Simulation summary

r2SCAN gives MgSnF4 (Cmc21) a bulk modulus B_0 of 44 GPa.
r2SCAN gives Mg₃Ru₂ (P4₁32, no. 213) a bulk modulus B_0 of 116 GPa.
r2SCAN+rVV10 predicts that C₁₆H₁₆CdN₆O₈ (P1̄, no. 2) has a bulk modulus B_0 of 27 GPa.
r2SCAN predicts that CaRuIrC₂ (I4̄m2, no. 119) has a bulk modulus B_0 of 129 GPa.